r2SCAN meta-GGA predicts that La2Ru2Ga2B (space group C2/m) has an orbital-resolved DOS at E_F for La 5d (eV⁻¹ per La atom) of 0.79, an orbital-resolved DOS at E_F for La 4f (eV⁻¹ per La atom) of 0.075, an orbital-resolved DOS at E_F for Ru 4d (eV⁻¹ per Ru atom) of 0.51, an orbital-resolved DOS at E_F for Ga 4s (eV⁻¹ per Ga atom) of 0.050, an orbital-resolved DOS at E_F for Ga 4p (eV⁻¹ per Ga atom) of 0.50 and an orbital-resolved DOS at E_F for B 2p (eV⁻¹ per B atom) of 0.25.
r2SCAN meta-GGA gives TiMoSb4 (space group Cm) an orbital-resolved DOS at E_F for Ti 3d (eV⁻¹ per Ti atom) of 0.32, an orbital-resolved DOS at E_F for Mo 4d (eV⁻¹ per Mo atom) of 0.20, an orbital-resolved DOS at E_F for Sb 5s (eV⁻¹ per Sb atom) of 0.006 and an orbital-resolved DOS at E_F for Sb 5p (eV⁻¹ per Sb atom) of 0.055.
r2SCAN+rVV10 predicts that Sr2Au3ZnSb4 (space group P-4m2) has an orbital-resolved DOS at E_F for Sr 4d (eV⁻¹ per Sr atom) of 0.11, an orbital-resolved DOS at E_F for Au 5d (eV⁻¹ per Au atom) of 0.063, an orbital-resolved DOS at E_F for Zn 3d (eV⁻¹ per Zn atom) of 0.004, an orbital-resolved DOS at E_F for Sb 5s (eV⁻¹ per Sb atom) of 0.032 and an orbital-resolved DOS at E_F for Sb 5p (eV⁻¹ per Sb atom) of 0.26.
r2SCAN meta-GGA gives YScPt2Ga2 (space group P-3m1) an orbital-resolved DOS at E_F for Y 4d (eV⁻¹ per Y atom) of 0.48, an orbital-resolved DOS at E_F for Sc 3d (eV⁻¹ per Sc atom) of 0.56, an orbital-resolved DOS at E_F for Pt 5d (eV⁻¹ per Pt atom) of 0.22, an orbital-resolved DOS at E_F for Ga 4s (eV⁻¹ per Ga atom) of 0.024 and an orbital-resolved DOS at E_F for Ga 4p (eV⁻¹ per Ga atom) of 0.48.
r2SCAN meta-GGA predicts that Nb2RuTe4 (space group C2/m) has an orbital-resolved DOS at E_F for Ru 4d (eV⁻¹ per Ru atom) of 0.68, an orbital-resolved DOS at E_F for Nb 4d (eV⁻¹ per Nb atom) of 0.64, an orbital-resolved DOS at E_F for Te 5s (eV⁻¹ per Te atom) of 0.014 and an orbital-resolved DOS at E_F for Te 5p (eV⁻¹ per Te atom) of 0.14.
r2SCAN meta-GGA predicts that YZrFe4 (space group F-43m) has an orbital-resolved DOS at E_F for Y 4d (eV⁻¹ per Y atom) of 0.18, an orbital-resolved DOS at E_F for Zr 4d (eV⁻¹ per Zr atom) of 0.23 and an orbital-resolved DOS at E_F for Fe 3d (eV⁻¹ per Fe atom) of 0.26.
r2SCAN meta-GGA gives Ta3W (space group Immm) an orbital-resolved DOS at E_F for Ta 5d (eV⁻¹ per Ta atom) of 0.78 and an orbital-resolved DOS at E_F for W 5d (eV⁻¹ per W atom) of 0.52.
r2SCAN meta-GGA gives Ca2ScHfAs4 (space group P2/m) an orbital-resolved DOS at E_F for Ca 3d (eV⁻¹ per Ca atom) of 0.13, an orbital-resolved DOS at E_F for Sc 3d (eV⁻¹ per Sc atom) of 0.14, an orbital-resolved DOS at E_F for Hf 5d (eV⁻¹ per Hf atom) of 0.14, an orbital-resolved DOS at E_F for As 4s (eV⁻¹ per As atom) of 0.004 and an orbital-resolved DOS at E_F for As 4p (eV⁻¹ per As atom) of 0.40.